DFT results

With MACE-MPA-0 (machine-learned potential), we obtain for Ta4AlSn (#97) an enthalpy of formation of 0.03 eV atom⁻¹.
Calculations on Au5Ag4Bi (P3m1) with PET-OMAD-S (machine-learned potential) yield a V/N of 20.3 A^3/atom.
Calculations on Mg3LuAl2N3O3 (#12) with r2SCAN+D3(BJ) yield an electron effective mass of 0.30 m0.
With r2SCAN+D3(BJ), we obtain for SiHBr3 (#173) a volumetric mass density of 3.001 g cm⁻³, an average distance from each atom to its closest neighbor of 1.907 Å, a lattice parameter a of 7.098 Å, a c-axis lattice parameter of 6.818 Å and an average distance from the Si site to its first coordination shell of 1.464 Å.